formula  symmetry  system  theory  remark  average nearest-neighbor distance [Å]  film thickness (nucleus to nucleus) [Å]  minimum atomic pair distance r_min [Å]
zinc dichloride (ZnCl2)  #122  (110) surface, 7.8 Å thick film  GGA-PBEsol  -  2.200  7.166  2.096
Ta-Mn-Ir-Al compound TaMnIrAl  #216  (110) surface, 6.4 Å thick film  LDA  doubtful  2.530  4.547  2.459